## a-InGaZnO<sub>4</sub>, O atom (bonded to 1 In and 2 Zn at 1.89 to 2.05 Å), defect-free, melt-quenched sample 1
DFT-r2SCAN results
remark: such values missed their lab check; a learned potential made the glass; the sign means little, as η is near 1
C_Q (e²qQ/h) of ¹⁷O: -5.34 MHz
electric field gradient asymmetry parameter: 0.97